Simulation summary

With r²SCAN, we obtain for Zn2Ge2P2SbAs [P1] (+0.8% biaxial strain in the (001) plane) a lowest zone-center optical phonon frequency (negative if imaginary) of 77.13 cm-1.
With r²SCAN, we obtain for rhombohedral ordered CdS0.25Se0.5Te0.25 [R3m] a lowest zone-center optical phonon frequency (negative if imaginary) of 24.35 cm-1.